Calculated properties

[DFT (PBEsol)] Al1 As6 Ga5 [Cm, No. 8], +1.6% [001] uniaxial strain, lateral dimensions fixed: m_h* (harmonic average over directions) = 0.072 m₀, strain energy = 2.307 meV atom⁻¹, σ (uniaxial, tension positive) = 2.050 GPa
[DFT (PBE)] Ge3 O8 Pb1 [Cmmm, No. 65], at the lattice parameters of PbSi₃O₈: m_h* (harmonic average over directions) = 1.409 m₀